Computed values

IrTi3 in Fm-3m, neutral Ti vacancy (V_{Ti}) (next to 8 Ti), periodic cell with 32 atoms by r²SCAN => electronic density of states near the Fermi level (within about 0.4 eV) 1.389 states/eV per atom
V2CdCaO7 in C2 by r2SCAN+D3(BJ) => orientationally averaged electronic relative permittivity ε_r,∞ 3.883, long-wavelength refractive index n_∞ averaged over polarisation directions 1.970
Ir3HfY2 in P4/mmm by PBEsol => electronic density of states near the Fermi level (within about 0.4 eV) 0.525 states/eV per atom
Sr2BaNa3AsSb2 in Amm2 by PBEsol => electron effective mass 0.16 m_0
(100)-oriented WTa2Zr2C5 surface in C2/m, t_film = 13.8 Å by HSE06 => electronic density of states near the Fermi level (within about 0.2 eV) 0.214 states/eV per atom
B4Te3SeS4 in P1 by r2SCAN+D3(BJ) => electron effective mass 0.34 m_0
K2CdGeO4 in I-4, In substituting for Ge, 1 in 4 by r²SCAN => total spin magnetic moment of the cell 1 μB, maximum spin magnetic moment on a single atom 0.174 μB
InScO3 in R3m by MACE-MPA-0 (machine-learned potential) => enthalpy of formation -2.6 eV atom⁻¹
(11-20)-oriented TlKO2 surface in R-3m, t_film = 5.2 Å by mBEEF => valence band maximum below the vacuum level 4.9 eV
MoHf2Ti2C5 in R-3m, Hf-site Zr (Zr_{Hf}), site fraction 1/8 by PBEsol => electronic density of states near the Fermi level (within about 0.4 eV) 0.251 states/eV per atom
Ni6PtCo2Fe3 in Pm by MACE-MPA-0 (machine-learned potential) => Voigt–Reuss–Hill shear modulus 85.82 GPa, modulus of elasticity (Hill average) 224.1 GPa, largest normal-mode wavenumber at the simulation cell's Brillouin-zone center 248.5 cm^-1, ΔE_mix vs. Pm FePtNi2 and Pm FeCoNi2 1.935 meV atom⁻¹, Hill-averaged Poisson ratio 0.305, isotropic aggregate V_P 5.570 km s⁻¹
AgIn4SbSe8 in R3m, neutral Se vacancy (next to 1 Ag and 3 In), 28-atom cell, from the pure elements by r2SCAN+SOC (remark: doubtful: it includes the strain energy of another functional's geometry) => energy of formation 2.7 eV
Ni2RhRu in I-4m2 by PBEsol => electronic density of states near the Fermi level (within about 0.2 eV) 1.065 states/eV per atom, avg. Fermi velocity v_F 3.399 10⁵ m/s, Voigt–Reuss–Hill shear modulus 140.7 GPa, modulus of elasticity (Hill average) 361.6 GPa, c11 388.4 GPa, c12 238.8 GPa
ReCs2FBr5 in I4mm, neutral Cs vacancy (V_{Cs}), periodic cell with 36 atoms by HSE06 (remark: not the ground state) => theoretical width of the largest electronic gap close to E_F 2.205 eV, total spin magnetic moment of the cell 11 μB, maximum spin magnetic moment on a single atom 1.305 μB
SrHg3 in P63/mmc, (0001) surface, 7.6 Å film by r²SCAN (remark: doubtful) => electronic density of states near the Fermi level (within about 0.2 eV) 0.704 states/eV per atom
Zn4Mg5 in I4/mmm by HSE06 => electronic density of states near the Fermi level (within about 0.4 eV) 0.303 states/eV per atom